{"compound": "PrAu2Al2", "space_group": "P4/nmm", "system": "+1.5% biaxial strain in the (110) plane, other dimensions held", "method": "DFT (PBEsol)", "remark": "doubtful: the run may have ended in a false, metastable or unconverged electronic or spin state", "density of states N(E) averaged over approximately EF ± 0.2 eV [states/eV per atom]": 1.889, "DOS spin polarization near EF [%]": 71.58, "maximum site-projected spin moment [μ_B]": 2.064, "strain energy per atom [meV per atom]": 2.128}
{"compound": "CoPbH3", "space_group": "Cmcm", "system": "at 4 GPa", "method": "vdW-DF", "density of states N(E) averaged over approximately EF ± 0.2 eV [states/eV per atom]": 0.414}
{"compound": "Ga2NP", "space_group": "No. 156", "system": "-3% isotropic strain within the (0001) plane", "method": "revTPSS", "density of states N(E) averaged over approximately EF ± 0.2 eV [states/eV per atom]": 0.095}
{"compound": "W-Pt compound W3Pt", "space_group": "No. 221", "method": "vdW-DF-cx", "density of states N(E) averaged over approximately EF ± 0.2 eV [states/eV per atom]": 0.739, "average Fermi velocity [10⁵ m/s]": 6.372}
{"compound": "AsSbSeTe2", "space_group": "No. 44", "method": "DFT (PBE)", "density of states N(E) averaged over approximately EF ± 0.2 eV [states/eV per atom]": 0.576}
{"compound": "Fe-Co-Ni compound FeCoNi2", "space_group": "No. 25", "system": "-2% isotropic strain within the (001) plane", "method": "DFT (PBEsol)", "density of states N(E) averaged over approximately EF ± 0.2 eV [states/eV per atom]": 0.723, "DOS spin polarization near EF [%]": -57.09, "maximum site-projected spin moment [μ_B]": 2.741, "strain energy per atom [meV per atom]": 9.230, "avg. in-plane stress (+ = tension) [GPa]": -6.633}
{"compound": "Ru2CoNi", "space_group": "R-3m", "system": "-1.2% biaxial strain in the (11-20) plane", "method": "DFT (PBEsol)", "density of states N(E) averaged over approximately EF ± 0.2 eV [states/eV per atom]": 1.272, "average Fermi velocity [10⁵ m/s]": 3.562, "DOS spin polarization near EF [%]": -2.85, "maximum site-projected spin moment [μ_B]": 0.922, "strain energy per atom [meV per atom]": 6.553, "avg. in-plane stress (+ = tension) [GPa]": -7.113}
{"compound": "CNb3P3Ta", "space_group": "No. 160", "method": "DFT (PBE)", "density of states N(E) averaged over approximately EF ± 0.2 eV [states/eV per atom]": 0.546}
{"compound": "ordered Zr0.2Ti0.8N", "space_group": "No. 87", "system": "uniaxial [100] strain of +2.4%, laterally clamped", "method": "DFT (PBE)", "density of states N(E) averaged over approximately EF ± 0.2 eV [states/eV per atom]": 0.456, "strain energy per atom [meV per atom]": 8.657, "uniaxial stress σ (positive in tension) [GPa]": 11.10}
{"compound": "W2PtNi", "space_group": "Pmmm", "system": "+1% biaxial strain in the (001) plane", "method": "DFT (PBEsol)", "density of states N(E) averaged over approximately EF ± 0.2 eV [states/eV per atom]": 0.794, "average Fermi velocity [10⁵ m/s]": 3.578, "strain energy per atom [meV per atom]": 5.439, "avg. in-plane stress (+ = tension) [GPa]": 6.094}
{"compound": "Fe-Co-Pd compound Fe2CoPd", "space_group": "No. 47", "method": "DFT (PBEsol)", "density of states N(E) averaged over approximately EF ± 0.2 eV [states/eV per atom]": 1.023, "average Fermi velocity [10⁵ m/s]": 2.764, "DOS spin polarization near EF [%]": -69.87, "maximum site-projected spin moment [μ_B]": 2.724}
{"compound": "strontium titanium niobium oxide (Sr2TiNbO6)", "space_group": "No. 123", "method": "DFT-LDA", "density of states N(E) averaged over approximately EF ± 0.2 eV [states/eV per atom]": 0.196}